- hexagonal Al$_{3}$BeSc$_{2}$ (P6$_{3}$/mmc): r²SCAN (remark: the magnetic order is undecided) magnetic moment 0.10 μB per atom
- monoclinic SnHgCs$_{2}$Te$_{4}$ (C2/c): DD-r2SCANH with spin-orbit coupling calculated band gap 1.52 eV